1. As dangling bond (backed by one Al, one Ga and one In) with S in place of the As near the interface of Al2O3 on As-terminated In0.5Ga0.5As(001), in In0.5Ga0.5As, 0.8 Å from the lower As-terminated In0.5Ga0.5As(001)/Al2O3 interface (no. 2): r2SCAN (remark: one site in one model; shallow levels aren't counted) charge state with the lowest formation energy at every Fermi level in the In0.5Ga0.5As gap 0.00 e
2. gaseous Mo(NH2)(OH)Cl4: ωB97X-D3(BJ) μ 3.45 D
3. Ta at the Σ7 (0001) twist boundary in hexagonal close-packed Ru, 1.33 nm² per solute atom: r2SCAN (remark: this method missed its lab check) E_seg at the most favorable segregation site, relative to a substitutional site in bulk Ru (negative if bound) -0.34 eV
4. dissociative ionization of gas-phase TaCl4(OAc) by electron impact to give TaCl3(OAc)⁺ + Cl + 2e⁻: B2GP-PLYP-D3(BJ)//ωB97X-D3(BJ) (remark: not checked against measurements) thermochemical threshold at 0 K 10.58 eV
5. SiH2I adsorbed on the NiSi (010) facet terminated by nickel and silicon (b axis shortest, c axis longest): rev-vdW-DF2 (remark: this method missed its lab check) formation energy E_f with respect to gaseous SiH4, HI and H2 -1.85 eV
6. the aqueous cleavage of the Hf-O bond of Hf(OH)3-OHf(OH)3 (a cluster model of HfO2) by HF2⁻, 1 further explicit water, etchant at 1 mol/L, a path on which the metal first binds the new group: PBE0-D3(BJ)/SMD//B3LYP-D4 (remark: this method missed its lab check; in ωB97M-V/SMD it lies below a neighboring minimum, so is no barrier from that side; includes the metal's uptake of water; the metal may hold too few waters; with so few waters the separated reactants lie too high, so the etchant seems too reactive; forms with a further bridge, which can be much lower, were left out) Gibbs free energy of the first transition state (Hf-F bond formation) relative to the separated reactants at 25 °C -1.0 kJ mol⁻¹
7. KHg (P-1), r2SCAN structure, axes a < b < c: HSE06 + Boltzmann transport with a constant relaxation time (remark: the same calculation in r2SCAN missed its lab check on Hall coefficients for a constant mean free path; a component's sign depends on the scattering that is assumed; so anisotropic that a polycrystal's value can lie far from the mean) orientationally averaged weak-field ordinary Hall coefficient at 295 K -10.1 ×10⁻¹⁰ m³/C
8. hexagonal TlMo3Te3 (P63/m), structure optimized with r2SCAN: HSE06 (remark: without dispersion, so weakly bound layers or chains may lie too far apart; its Fermi surface is small, so slight doping could change this greatly; this method found a gap on its coarse mesh, which may be false) Fermi velocity averaged over the Fermi surface 8.37 ×10⁵ m/s
9. gaseous Mo(CO)(N2)⁻, quartet, anion of: carbonyl(dinitrogen)molybdenum: PBE0-D3(BJ)//ωB97X-D3(BJ) (remark: a ground state's spin is unsure) electronic energy of the sextet state with respect to the quartet state 0.50 eV
10. Cu at the Σ3 (112)[1-10] symmetric tilt grain boundary (coherent twin) in bcc Mo, areal solute density 1.37 atoms/nm²: PBEsol (remark: the same calculation in r2SCAN missed its lab check) segregation energy at the most favorable segregation site, referenced to the lowest-energy bulk Mo site (negative means segregation is favorable) -0.29 eV
11. monoclinic InGaZnO4 (P2/m), interstitial H paired with interstitial F, Ga and Zn ordered in rows, charge +1, spin 1/2, about C1 symmetry, nucleus: Ga with 4 O at 1.81 to 1.86 Å, 2.6 Å from the atom with the most spin: DD-PBE0 on HSE06 geometries (remark: a lower, rearranged state exists; the isotropic part lacks core polarization) ⁶⁹Ga isotropic hyperfine coupling -48.1 MHz, ⁶⁹Ga anisotropic hyperfine parameter b (A∥ = a + 2b) -0.85 MHz
12. substitutional W on an Hf site near the amorphous HfO2/amorphous InGa3Zn2O8 interface, interface 2, depth 0.6 Å into a-HfO2, 6 oxygen neighbors: TASK (remark: one site in one model; shallow levels aren't counted) equilibrium trap charge state with EF at Ev of a-InGa3Zn2O8 2 e, equilibrium charge state at EF = EC in a-InGa3Zn2O8 1 e